Computed values

At the r2SCAN with spin–orbit coupling level, holes in CaGa2S4 in Cccm shows a Seebeck coefficient S at T = 900 K and doping concentration 1e+18 cm⁻³ of 737 μV/K, a Seebeck coefficient S at T = 900 K and doping concentration 1e+19 cm⁻³ of 539 μV/K, a Seebeck coefficient S at T = 900 K and doping concentration 1e+20 cm⁻³ of 341 μV/K and a Seebeck coefficient S at T = 900 K and doping concentration 1e+21 cm⁻³ of 153 μV/K.

According to HSE06 with spin–orbit coupling, holes in CsLi2Cl3 in Pbcn has a Seebeck coefficient S at T = 900 K and doping concentration 1e+18 cm⁻³ of 835 μV/K, a Seebeck coefficient S at T = 900 K and doping concentration 1e+19 cm⁻³ of 637 μV/K, a Seebeck coefficient S at T = 900 K and doping concentration 1e+20 cm⁻³ of 439 μV/K and a Seebeck coefficient S at T = 900 K and doping concentration 1e+21 cm⁻³ of 246 μV/K.

According to r2SCAN with spin–orbit coupling, electron carriers in NaLiY2F8 in Cmcm has a Seebeck coefficient S at T = 900 K and doping concentration 1e+18 cm⁻³ of -585 μV/K, a Seebeck coefficient S at T = 900 K and doping concentration 1e+19 cm⁻³ of -388 μV/K, a Seebeck coefficient S at T = 900 K and doping concentration 1e+20 cm⁻³ of -200 μV/K and a Seebeck coefficient S at T = 900 K and doping concentration 1e+21 cm⁻³ of -72 μV/K.

At the HSE06 with spin–orbit coupling level, electrons in Ga4SbAs3 in P-43m shows a Seebeck coefficient S at T = 900 K and doping concentration 1e+18 cm⁻³ of -319 μV/K, a Seebeck coefficient S at T = 900 K and doping concentration 1e+19 cm⁻³ of -176 μV/K and a Seebeck coefficient S at T = 900 K and doping concentration 1e+20 cm⁻³ of -134 μV/K.

According to r2SCAN with spin–orbit coupling, electron carriers in alpha-KNO3 has a Seebeck coefficient S at T = 900 K and doping concentration 1e+18 cm⁻³ of -742 μV/K, a Seebeck coefficient S at T = 900 K and doping concentration 1e+19 cm⁻³ of -544 μV/K, a Seebeck coefficient S at T = 900 K and doping concentration 1e+20 cm⁻³ of -347 μV/K and a Seebeck coefficient S at T = 900 K and doping concentration 1e+21 cm⁻³ of -164 μV/K.

At the r2SCAN with spin–orbit coupling level, holes in K(NH3)2NH2 in C222_1 (remark: The holes are so heavy that they may hop rather than move in bands, which the calculation assumes) shows a Seebeck coefficient S at T = 900 K and doping concentration 1e+18 cm⁻³ of 834 μV/K, a Seebeck coefficient S at T = 900 K and doping concentration 1e+19 cm⁻³ of 635 μV/K, a Seebeck coefficient S at T = 900 K and doping concentration 1e+20 cm⁻³ of 436 μV/K and a Seebeck coefficient S at T = 900 K and doping concentration 1e+21 cm⁻³ of 237 μV/K.

According to HSE06 with spin–orbit coupling, electrons in RbGaCl4 in Pnma has a Seebeck coefficient S at T = 900 K and doping concentration 1e+18 cm⁻³ of -566 μV/K, a Seebeck coefficient S at T = 900 K and doping concentration 1e+19 cm⁻³ of -370 μV/K, a Seebeck coefficient S at T = 900 K and doping concentration 1e+20 cm⁻³ of -188 μV/K and a Seebeck coefficient S at T = 900 K and doping concentration 1e+21 cm⁻³ of -69 μV/K.

According to HSE06 with spin–orbit coupling, holes in wurtzite-stannite Ag2ZnGeS4 has a Seebeck coefficient S at T = 900 K and doping concentration 1e+18 cm⁻³ of 704 μV/K, a Seebeck coefficient S at T = 900 K and doping concentration 1e+19 cm⁻³ of 506 μV/K, a Seebeck coefficient S at T = 900 K and doping concentration 1e+20 cm⁻³ of 313 μV/K and a Seebeck coefficient S at T = 900 K and doping concentration 1e+21 cm⁻³ of 143 μV/K.

According to HSE06 with spin–orbit coupling, electron carriers in Cs3Bi2Br9 perovskite has a Seebeck coefficient S at T = 900 K and doping concentration 1e+18 cm⁻³ of -610 μV/K, a Seebeck coefficient S at T = 900 K and doping concentration 1e+19 cm⁻³ of -412 μV/K, a Seebeck coefficient S at T = 900 K and doping concentration 1e+20 cm⁻³ of -221 μV/K and a Seebeck coefficient S at T = 900 K and doping concentration 1e+21 cm⁻³ of -50 μV/K.

According to HSE06 with spin–orbit coupling, electron carriers in Cs2SiS3 in C2/m has a Seebeck coefficient S at T = 900 K and doping concentration 1e+18 cm⁻³ of -678 μV/K, a Seebeck coefficient S at T = 900 K and doping concentration 1e+19 cm⁻³ of -480 μV/K, a Seebeck coefficient S at T = 900 K and doping concentration 1e+20 cm⁻³ of -283 μV/K and a Seebeck coefficient S at T = 900 K and doping concentration 1e+21 cm⁻³ of -97 μV/K.

According to r2SCAN with spin–orbit coupling, holes in Sr4SeS3 in P4/mmm has a Seebeck coefficient S at T = 900 K and doping concentration 1e+18 cm⁻³ of 665 μV/K, a Seebeck coefficient S at T = 900 K and doping concentration 1e+19 cm⁻³ of 468 μV/K, a Seebeck coefficient S at T = 900 K and doping concentration 1e+20 cm⁻³ of 277 μV/K and a Seebeck coefficient S at T = 900 K and doping concentration 1e+21 cm⁻³ of 133 μV/K.

At the r2SCAN with spin–orbit coupling level, holes in HgSnSe in P3m1 (remark: The undoped crystal's own electrons and holes change the coefficient by 10 μV/K or more up to 10²⁰ per cm³ at 300 K, up to 10²¹ at 600 K and up to 10²¹ at 900 K, and the second set's often at heavier doping and lower temperature too. Those values, of which some even have their sign reversed, hang on the overlap, and on giving electrons and holes the same relaxation time. r2SCAN can close a real gap. HSE06 gives these bands no gap) shows a Seebeck coefficient S at T = 900 K and doping concentration 1e+18 cm⁻³ of -33 μV/K, a Seebeck coefficient S at T = 900 K and doping concentration 1e+19 cm⁻³ of -32 μV/K, a Seebeck coefficient S at T = 900 K and doping concentration 1e+20 cm⁻³ of -23 μV/K and a Seebeck coefficient S at T = 900 K and doping concentration 1e+21 cm⁻³ of 44 μV/K.

At the HSE06 with spin–orbit coupling level, electron carriers in tetragonal zircon BiVO4 shows a Seebeck coefficient S at T = 900 K and doping concentration 1e+18 cm⁻³ of -770 μV/K, a Seebeck coefficient S at T = 900 K and doping concentration 1e+19 cm⁻³ of -572 μV/K, a Seebeck coefficient S at T = 900 K and doping concentration 1e+20 cm⁻³ of -374 μV/K and a Seebeck coefficient S at T = 900 K and doping concentration 1e+21 cm⁻³ of -175 μV/K.

At the r2SCAN with spin–orbit coupling level, holes in Ba3In2O5Te in P4/mmm (remark: The undoped crystal's own electrons and holes change the coefficient by 10 μV/K or more up to 10¹⁹ per cm³ at 300 K, up to 10²⁰ at 600 K and up to 10²⁰ at 900 K, and the second set's often at heavier doping and lower temperature too. Those values, of which some even have their sign reversed, hang on the gap, and on giving electrons and holes the same relaxation time. r2SCAN usually makes a gap too narrow. HSE06 gives these bands a gap of 0.42 eV) shows a Seebeck coefficient S at T = 900 K and doping concentration 1e+18 cm⁻³ of -62 μV/K, a Seebeck coefficient S at T = 900 K and doping concentration 1e+19 cm⁻³ of -46 μV/K, a Seebeck coefficient S at T = 900 K and doping concentration 1e+20 cm⁻³ of 113 μV/K and a Seebeck coefficient S at T = 900 K and doping concentration 1e+21 cm⁻³ of 127 μV/K.

According to HSE06 with spin–orbit coupling, electron carriers in AsPO4 in Pnma has a Seebeck coefficient S at T = 900 K and doping concentration 1e+18 cm⁻³ of -760 μV/K, a Seebeck coefficient S at T = 900 K and doping concentration 1e+19 cm⁻³ of -562 μV/K, a Seebeck coefficient S at T = 900 K and doping concentration 1e+20 cm⁻³ of -364 μV/K and a Seebeck coefficient S at T = 900 K and doping concentration 1e+21 cm⁻³ of -170 μV/K.

According to r2SCAN with spin–orbit coupling, holes in tetragonal BaZn2As2 (remark: The undoped crystal's own electrons and holes change the coefficient by 10 μV/K or more up to 10¹⁹ per cm³ at 300 K, up to 10²⁰ at 600 K and up to 10²⁰ at 900 K, and the second set's often at heavier doping and lower temperature too. Those values, of which some even have their sign reversed, hang on the overlap, and on giving electrons and holes the same relaxation time. r2SCAN can close a real gap. HSE06 gives these bands a gap of 0.27 eV) has a Seebeck coefficient S at T = 900 K and doping concentration 1e+18 cm⁻³ of -34 μV/K, a Seebeck coefficient S at T = 900 K and doping concentration 1e+19 cm⁻³ of -13 μV/K, a Seebeck coefficient S at T = 900 K and doping concentration 1e+20 cm⁻³ of 124 μV/K and a Seebeck coefficient S at T = 900 K and doping concentration 1e+21 cm⁻³ of 132 μV/K.